Ag2Mn(BO3)2 in R-3 | r²SCAN with spin–orbit coupling | local orbital moment on Mn for spin quantisation along the c axis -0.014 μB | orbital moment of Mn with magnetisation in the [1 −0.85 0] direction -0.015 μB
CeFe4Al8 in I4/mmm | r²SCAN with spin–orbit coupling | local orbital moment on Ce for spin quantisation along the c axis -0.093 μB | local orbital moment on Fe for spin quantisation along the c axis 0.070 μB | μ_orb of Ce (spins ∥ [1 −1 0]) -0.073 μB | μ_orb of Fe (spins ∥ [1 −1 0]) 0.051 μB
Fe2Rh in Cmcm | r²SCAN with spin–orbit coupling | orbital moment of Rh for a-axis magnetisation 0.068 μB | Rh orbital moment for magnetization along the b axis 0.064 μB
VCrB4 in Immm | r²SCAN with spin–orbit coupling | orbital moment of Cr for a-axis magnetisation -0.018 μB | Cr orbital moment for magnetization along the b axis -0.019 μB